* Co6GaAl5 (space group Cmmm): DFT-HSE06 D(E) averaged from about 0.4 eV below to about 0.4 eV above E$_{F}$ 0.269 states/eV per atom
* Cu$_{3}$GeS$_{4}$ (space group Pmn2$_{1}$), lattice fixed to that of Ag$_{3}$GeS$_{4}$: DFT-PBEsol D(E) averaged from about 0.4 eV below to about 0.4 eV above E$_{F}$ 0.671 states/eV per atom